At the r2SCAN+rVV10 level, PbTiO$_{3}$ in its perovskite form ((111) layer biaxially strained by -2%, P1 space group) (remark: not checked against measurements; functionals give different space groups; one mode may be slightly unstable) shows a strain energy with respect to the stress-free structure of 35.4 meV per formula unit and a mean in-plane stress (positive for tension) of -3.1 GPa.